r2SCAN run on cubic Fe₉Rh₃Ir₄ [Pm3̄m, no. 221] finished: cell volume per atom = 13.3 Å^3/atom
r2SCAN+U run on Mn2F3 [P-31m] finished: formation enthalpy = -2.45 eV atom⁻¹
HSE06 run on Cs2CuNbSe4 [Fddd] finished: theoretical E_gap = 2.17 eV
r2SCAN+rVV10 run on orthorhombic Cs₃TaS₄ [Cmc2₁, no. 36] finished: net magnetic moment μ = 0.00 μB per atom
r2SCAN run on trigonal K₉Pb [P3̄m1, no. 164], spin polarization neglected finished: cell volume per atom = 71.3 Å^3/atom
r2SCANh run on NaAuO2 [C2/m] finished: net magnetic moment μ = 0.00 μB per atom
r2SCAN+rVV10 run on Tl2AgSbTe4 [I-42m] finished: cell volume per atom = 31.9 Å^3/atom
r2SCAN run on tetragonal Tb₂Mg₂Ru [I4/mmm, no. 139] finished: crystal density = 6.51 g/cc, formation energy with respect to competing phases = -6 meV per atom, density of states at the Fermi level = 0.52 per eV per atom
r2SCAN+rVV10 run on monoclinic In₂ThBr₆ [C2/c, no. 15] finished: cell volume per atom = 31.6 Å^3/atom
r2SCAN+U run on MnZrV2O8 [C2/m] finished: crystal density = 3.87 g/cc, formation energy with respect to competing phases = 21 meV per atom
PBE run on hexagonal KAs₄O₆Br [P6/mmm, no. 191] finished: formation enthalpy = -1.31 eV atom⁻¹
r2SCAN+rVV10 run on orthorhombic SiTe₂ [C222, no. 21] finished: formation enthalpy = -0.06 eV atom⁻¹
r2SCAN run on hexagonal Ti₄TaP₅ [P6̄m2, no. 187] finished: net magnetic moment μ = 0.00 μB per atom
r2SCAN run on monoclinic IrSb₂ [P2₁/c, no. 14] finished: crystal density = 10.78 g/cc, formation energy with respect to competing phases = -76 meV per atom, cohesive energy per atom = 4.51 eV atom⁻¹ [experiment: density = 10.98 g/cm³ (300 K)]
PBE run on thortveitite-type Mn2P2O7 [C2/m] finished: formation enthalpy = -1.95 eV atom⁻¹
r2SCAN run on orthorhombic GaGe₂Sb [Pmn2₁, no. 31] finished: crystal density = 5.42 g/cc, formation energy with respect to competing phases = 40 meV per atom, cohesive energy per atom = 3.36 eV atom⁻¹